{"formula": "GeBiGaSe4", "sg": "I-4m2, #119", "xc": "HSE", "theoretical band gap Eg [eV]": 0.0}
{"formula": "HfTiO4", "sg": "Pmmn, #59", "xc": "PET-MAD-S 1.6 (machine-learned potential)", "cell volume per atom [Å3/atom]": 11}
{"formula": "CoCuAl", "sg": "P3m1", "case": "on the lattice of CoAgAl", "xc": "GGA-PBEsol", "mean nearest-neighbour distance [Å]": 2.567, "average of the 12 shortest interatomic distances from the Cu site [Å]": 2.727}
{"formula": "In4AlN5", "sg": "C2/m, #12", "case": "-2% biaxial strain in the (001) plane", "xc": "GFN1-xTB (tight binding)", "cell volume per atom [Å3/atom]": 13}
{"formula": "cristobalite-type BPO4", "sg": "I-4, #82", "case": "+1.6% biaxial strain in the (001) plane", "xc": "GGA-PBEsol", "low-frequency dielectric constant": 5}
{"formula": "Ba2Hf2O5S", "sg": "Pmmm, #47", "case": "at 3 GPa", "xc": "GGA-PBE", "lattice parameter a [Å]": 4.147, "b [Å]": 4.728, "unit-cell edge length c [Å]": 8.337, "theoretical density [g/cm³]": 7.556, "mean nearest-neighbour distance [Å]": 2.274, "shortest bond length from O to its first coordination sphere [Å]": 2.051}
{"formula": "K2TaNbO6", "sg": "R3m", "case": "+1.5% biaxial strain in the (0001) plane", "xc": "GGA-PBE", "electron band mass [m_0]": 0.79}
{"formula": "LiInHf2O6", "sg": "R3, #146", "xc": "GGA-PBEsol", "E_f [eV per atom]": -2.9}
{"formula": "In2SeS", "sg": "Pmn21", "xc": "MACE-MPA-0 (machine-learned potential)", "compression modulus [GPa]": 20}
{"formula": "Al2NP", "sg": "P3m1, #156", "case": "+0.75% biaxial strain in the (0001) plane", "xc": "GGA-PBEsol", "strain energy per atom [meV/atom]": 1.097, "mean in-plane normal stress in the tension-positive convention [GPa]": 1.648}
{"formula": "NaLiSe2", "sg": "P3m1, #156", "xc": "PBE+D3(BJ)-ATM", "theoretical direct gap Eg,dir [eV]": 0.337}
{"formula": "Rb2CdHfSe4", "sg": "P-6m2", "case": "+1.5% biaxial strain in the (0001) plane, other dimensions held", "xc": "rev-vdW-DF2", "strain energy per atom [meV/atom]": 3.535, "mean in-plane normal stress in the tension-positive convention [GPa]": 1.036}